Task: estimate the r2SCAN meta-GGA result for an O atom (bonded to 2 In and 1 Ga; 3.91 Å from the defect) at interstitial H (charge -1; as H on metal; nearest metals In at 1.8 Å, Zn at 2.0 Å, Ga at 2.9 Å, Ga at 3.0 Å and Ga at 3.2 Å) in amorphous InGaZnO₄ (a-InGaZnO₄) (remark: such values missed their lab check; a learned potential made the glass; usually not the lowest form at this charge; includes a lasting rearrangement of the glass).
Answer: NQCC C_Q for ¹⁷O -5.17 MHz and η (EFG) 0.65